Calculated properties

HSE06 gives NaSnF2Br in P21/m a mean distance from the Br site to its 9 nearest neighbours of 3.265 Å.